Calculated properties

crystal & system & method & remark & bond strength (BDE, 0 K) [eV] \\
\hline
gas-phase dissociation HfCl3(OPh) → HfCl3 + OPh & - & B2GP-PLYP-D3(BJ)//ωB97X-D3(BJ) & not checked against measurements; spin-contaminated & 4.89 \\
gas-phase dissociation Rh(Me-amd)(cod) → Rh(cod) + Me-amd & Me-amd: N,N'-dimethylacetamidinato, cod: 1,5-cyclooctadiene & r2SCAN-D4//ωB97X-D3(BJ) & not checked against measurements & 3.81 \\